PbMgP2 (I-42d, No. 122)
functional: r²SCAN
atomic volume: 26.4 Å³ per atom

Ti2K2F4Br3Cl (I4mm, No. 107)
functional: LDA
density of states N(E) averaged over approximately EF ± 0.4 eV: 0.416 states/eV per atom
spin polarisation near the Fermi level: 92.70 %
max. atomic spin moment ms: 0.933 Bohr magnetons

Zn3Cd2MgO6 (P3m1, No. 156)
functional: PET-MAD-S 1.6 (machine-learned potential)
C44: 22.58 GPa
Poisson's ratio νH in the Hill approximation: 0.388
longitudinal acoustic velocity (polycrystalline average): 5.348 km s⁻¹
shear sound speed (polycrystalline): 2.286 km s⁻¹
θD from the mean sound velocity: 325.8 K

Cs2BrClF4 (P2/m, No. 10)
functional: r²SCAN
harmonic average of the effective mass of holes over crystal directions: 3.797 m0
highest zone-center phonon frequency of the computed cell: 448.9 cm-1
energy relative to the composition-weighted average of CsClF2 and CsBrF2 in their Pnnm forms: 0.784 meV atom⁻¹

Mg5CdPt4Au2 (I4/mmm)
functional: rev-vdW-DF2
density of states N(E) averaged over approximately EF ± 0.4 eV: 0.262 states/eV per atom

Ti2N2O (Cmc21, No. 36)
functional: r²SCAN
remark: without LO-TO splitting
highest-frequency Γ mode without LO–TO splitting: 879 cm-1

ordered TiPtSn0.25Si0.75 (P-43m, No. 215)
functional: HSE06
calculated band gap: 1.64 eV

AgCu5 (P4/mmm), -1.5% uniaxial strain along [110]
functional: HSE06
atomic volume: 13.0 Å³ per atom